Calculated properties

When O3-type sodium chromium disulfide is calculated with r²SCAN, the effective hole mass parallel to the ab plane is 3.5 m₀ and the hole effective mass along c is 8.5 m₀.
When Cs3La2PaS6 (C2/m) is calculated with r2SCAN+rVV10, the calculated bandgap energy is 0.00 eV.